DFT results

Formula  Symmetry  Case  Functional  Computed energy band gap [eV]  measured
(100)-oriented Pb1 S2 Sn1 surface  C2/m, No. 12  8.2-Å-thick slab  hybrid DFT (HSE06)  1.5  bulk Pb1 S2 Sn1 (Pnma): optical gap 1.05 eV